First-principles data

H interstitial defect near the Al₂O₃–Al₀.₂₅Ga₀.₇₅N(0001) interface, 3.8 Å into the amorphous Al2O3 from interface 1, the Ga face, (0001), of Al0.25Ga0.75N against Al2O3, bonded to 1 O at charge +1, bonded to 2 Al at charge -1, Fermi level at the VBM of Al0.25Ga0.75N, against H2 molecules by DFT (r2SCAN) (remark: one site in one model; not checked against measurements) -> formation energy of the defect with charge q = 0 2.19 eV, formation energy of the defect with charge q = -1 3.13 eV
SiH on a tetragonal MoSi₂(110) surface terminated by both Mo and Si atoms by r²SCAN+rVV10//rev-vdW-DF2 (remark: the same calculation in rev-vdW-DF2 missed its lab check) -> ΔE_form (ref. SiH₄(g) and H₂(g)) -0.78 eV